Simulation summary

According to DD-r2SCANH, Sc2TiO5 (space group Cmc21) has a calculated bandgap energy of 5.85 eV. At the HSE06 level, Ca3Nb6O11 (space group P-3m1) shows a calculated bandgap energy of 1.47 eV. At the HSE06 level, Ca3Zr2O7 (space group I4/mmm) shows a calculated bandgap energy of 4.63 eV. At the HSE06 level, LaCoN3 (space group P2_1/c) shows a calculated bandgap energy of 0.53 eV. According to DD-r2SCANH with spin-orbit coupling, Sr3SbBO3 (space group P6_3/mmc) has a calculated bandgap energy of 3.44 eV. According to HSE06, CaAl9TiO15(BO3) (space group P6_3/m) has a calculated bandgap energy of 4.68 eV. At the DD-r2SCANH with spin-orbit coupling level, Ba3SrLu2Bi2O12 (space group P-4m2) shows a calculated bandgap energy of 4.29 eV. At the r²SCAN level, Ca4Au (space group C2/m) shows a calculated bandgap energy of 0.00 eV.